Calculated properties

According to SCAN, V3Cr [Fm-3m, #225] (remark: doubtful) has an energy of mixing from V and Cr in the Im-3m structure of -25.78 meV/atom.